DFT results

Si<sub>4</sub>Ti<sub>3</sub>Zr (Pmc2<sub>1</sub>) (Pmc21 ordering, 40% unlike pairs) was studied in SevenNet-l3i5 (machine-learned potential), where its polycrystalline transverse sound velocity equals 4.182 km/s and its elastic-constant Debye temperature T<sub>D</sub> equals 553.2 K.
TiZn (R-3m) was studied in DFT (PBE), where its polycrystalline transverse sound velocity equals 2.693 km/s and its elastic-constant Debye temperature T<sub>D</sub> equals 355.6 K.